Simulation summary

PBEsol on HSE06 geometries run on AlN, pair made of oxygen incorporated on the nitrogen sublattice and silicon incorporated on the aluminum sublattice (O_N–Si_Al), charge +1, spin 1/2, about Cs symmetry, nucleus: Al with 4 N at 1.88 to 1.91 Å, 2.99 Å from the atom with the most spin, mean of 2 alike (remark: this charge is never the stable one) finished: ²⁷Al C_Q = 3.68 MHz, spin density integrated over the atom's Voronoi cell = 0.009 electrons